Computed values

Compound & Symmetry & Case & Theory & Result \\
\hline
Pb6STe5 & C2/m & - & MACE-MPA-0 (machine-learned potential) & bulk modulus 39 GPa \\
Sc2AlIn & Fm-3m & - & RPA@r2SCAN & formation energy -0.42 eV per atom \\
TaTi3 & I4/mmm & on the lattice of TaAl3 & rSCAN & density of states within about 0.2 eV of the Fermi level 1.353 states/eV per atom; mean Fermi velocity 2.868 10⁵ m/s \\
orthorhombic AlInAsSb & P222₁ & - & GGA-PBEsol & volume 28.4 Å³ per atom \\
rhombohedral Sn₂In₂AuSb & R3̄m & - & r2SCAN+SOC & formation energy 0.00 eV per atom \\
Be3MgSeTe3 & R3m & - & GGA-PBEsol & formation energy -0.48 eV per atom \\
trigonal Be₂HgCdTe₄ & P3m1 & - & r²SCAN & formation energy -0.32 eV per atom \\
Cu3VS3Se & R3m & +0.75% uniaxial strain along [11-20] & PET-OMat-S (machine-learned potential) & energy relative to the unstrained cell 0.184 meV/atom; uniaxial stress, positive in tension 0.402 GPa \\
Ba2FeAuN & P4/mmm & - & GGA-PBEsol & density of states within about 0.2 eV of the Fermi level 0.760 states/eV per atom; spin polarisation near the Fermi level -37.79 %; shear modulus (Hill average) 31.39 GPa; Young's modulus (Hill average) 81.27 GPa; elastic constant C11 112.7 GPa; elastic constant C12 28.37 GPa \\
Ru3RhSn8 & P422 & +2% biaxial strain in the (100) plane, other dimensions held & HSEsol+SOC & density of states within about 0.4 eV of the Fermi level 0.411 states/eV per atom; energy relative to the unstrained cell 15.16 meV/atom; mean in-plane stress, positive in tension 6.115 GPa \\
monoclinic Au₂AgTeSe₃I & Cm & -1.5% uniaxial strain along [001] & PET-OMAD-S (machine-learned potential) & lowest optical phonon at the zone centre (negative if imaginary) 13.36 cm⁻¹ \\
Be2Zn5S5Te2 & R3m & - & r²SCAN & hole mass (harmonic mean over directions) 0.326 m_e \\